DFT results

* Hf$_5$Ni$_3$ (P4/mmm): DFT-PBEsol density of states N(E) averaged over approximately E$_F$ ± 0.2 eV 0.905 states/eV per atom, arithmetic mean of the Voigt and Reuss shear moduli 53.94 GPa, Hill Young's modulus E$_H$ 144.0 GPa, elastic stiffness constant C$_{11}$ 233.7 GPa, elastic stiffness constant C$_{12}$ 97.56 GPa, elastic stiffness constant C$_{13}$ 113.8 GPa
* TiNiZnIn (F$\bar{4}$3m): MACE-MPA-0 (machine-learned potential) lowest optical-branch frequency at the BZ center (negative for an imaginary mode) 111.3 cm-1
* trigonal ordered Rb$_{0.5}$K$_{2.5}$P (P3m1), under biaxial strain of -1.5% in the (0001) plane: rSCAN calculated minimum vertical band gap 0.553 eV
* NbSO (Pm): r²SCAN+D3(BJ) calculated E$_{gap}$ 0.0 eV
* tetragonal BaO2 (I4/mmm), -3% uniaxial strain along [100], other dimensions held: DD-r²SCANH calculated minimum vertical band gap 5.169 eV
* Cs$_2$Sn$_2$Br$_2$Cl$_3$I (Amm2): SevenNet-l3i5 (machine-learned potential) highest Gamma-point phonon wavenumber of the calculated cell 228.9 cm-1
* Rb$_2$AuCuSe$_2$ (C2/m), +2% [001] uniaxial strain: SevenNet-0 (machine-learned potential) energy relative to the unstrained structure 1.016 meV/atom, stress along the uniaxial loading direction (positive for tension) 0.469 GPa
* MgZrIrCo (F$\bar{4}$3m): DFT-PBEsol elastic stiffness constant C$_{44}$ 90.81 GPa, ν$_{VRH}$ 0.307, polycrystalline longitudinal sound velocity 5.178 km s⁻¹, shear sound speed (polycrystalline) 2.732 km s⁻¹, Debye temperature from elastic constants 367.0 K
* ZrMo$_3$CN (Imm2): vdW-DF-cx (remark: doubtful: it includes the strain energy of another functional's geometry) enthalpy of formation -0.5 eV per atom
* Ta$_3$GaC (Cmcm): HSE03 calculated E$_{gap}$ 0.0 eV
* MgZnS$_2$ (I$\bar{4}$2d), at a pressure of 4 GPa: DFT-PBEsol (remark: without LO-TO splitting) highest optical phonon frequency at Γ 384 cm-1
* LiAgAl$_2$Te$_3$Se (Cm): DFT-HSE06 volume per atom 28 Å³/atom
* TaAu2 (I4/mmm): MACE-MPA-0 (machine-learned potential) (remark: without LO-TO splitting) highest optical phonon frequency at Γ 143 cm-1
* TiHfCN (Pmm2), in the TiNbCN lattice: HISS density of states N(E) averaged over approximately E$_F$ ± 0.2 eV 0.304 states/eV per atom, Fermi velocity averaged over the Fermi surface 4.543 10⁵ m/s
* Al$_2$NP (Pmn2$_1$): DFT-PBEsol (remark: without LO-TO splitting) highest optical phonon frequency at Γ 621 cm-1
* ZrTi3Te8 (R-3m), -0.5% uniaxial strain along [1-100]: rVV10 volume per atom 30 Å³/atom
* TiSi$_3$C$_4$ (P3m1), +0.8% [1$\bar{1}$00] uniaxial strain: DFT-HSE06 calculated E$_{gap}$ 1.7 eV
* ZnHfN2 (R-3m): DFT-PBEsol bulk modulus 210 GPa
* gamma-indium(II) selenide (R3m): DFT (LDA) enthalpy of formation -0.5 eV per atom [experimental value: formation enthalpy -118 kJ/mol (rhombohedral, 298 K)]
* W6AlSi (Pm-3): rev-vdW-DF2 volume per atom 15 Å³/atom
* Ti$_4$InGa (C2/m): DFT-HSE06 density of states N(E) averaged over approximately E$_F$ ± 0.2 eV 0.427 states/eV per atom
* lithium persulfide (P$\bar{1}$): DFT-HSE06 calculated E$_{gap}$ 2.7 eV
* PbHg$_2$MgTe$_3$S (P1): DFT-PBEsol bulk modulus 21 GPa
* aluminium antimonide: RPA@r²SCAN enthalpy of formation -0.3 eV per atom [experimental value: formation enthalpy -50.4 kJ/mol, or -0.261 eV/atom (298 K)]
* InGa$_2$Al$_3$P$_6$ (P$\bar{4}$m2), at a pressure of 1 GPa: DFT-r2SCAN calculated minimum vertical band gap 1.924 eV
* Pd$_5$Pb (R32): PBEsol+DMFT largest persistent d-electron local moment in the paramagnet 0.031 Bohr magnetons, maximum short-time (τ = 0) d-shell moment 0.663 Bohr magnetons, quasiparticle mass renormalization 1.067
* HfZrCu4 (F-43m): MACE-MPA-0 (machine-learned potential) polycrystalline longitudinal sound velocity 4.136 km s⁻¹, shear sound speed (polycrystalline) 1.880 km s⁻¹, Debye temperature from elastic constants 255.5 K
* In$_2$SeS (P2/m): DFT (LDA) (remark: doubtful: it relaxed to a cell whose proportions differ from the given one's by over 8%) Debye temperature from elastic constants 220.3 K
* TaNi$_6$Sn (P4/mmm): DFT (LDA) density of states N(E) averaged over approximately E$_F$ ± 0.2 eV 0.581 states/eV per atom
* MgAgPdZn (F-43m), on the lattice of MgRhPdZn: DFT (LDA) density of states N(E) averaged over approximately E$_F$ ± 0.2 eV 0.307 states/eV per atom, Fermi velocity averaged over the Fermi surface 11.25 10⁵ m/s
* ZrSnO$_4$ (I4$_1$/amd): LDA (VWN) calculated E$_{gap}$ 2.7 eV
* RbAlPH (P6$_3$mc), +3% isotropic strain within the (0001) plane: B3LYP+SOC calculated E$_{gap}$ 3.5 eV